Calculated properties

Crystal; Symmetry; Functional; Result
Ga2CsF7; P4/mmm; DFT-r2SCAN; "electronic contribution to the dielectric constant 2.20; lowest zone-center optical phonon frequency 64 cm-1; maximum zone-center phonon frequency with LO-TO splitting 681 cm-1"
NaScF4; P4/nbm; DFT-r2SCAN; "electronic contribution to the dielectric constant 2.28; lowest zone-center optical phonon frequency 40 cm-1; maximum zone-center phonon frequency with LO-TO splitting 603 cm-1; average polar-mode frequency ⟨ω⟩ 42 cm-1"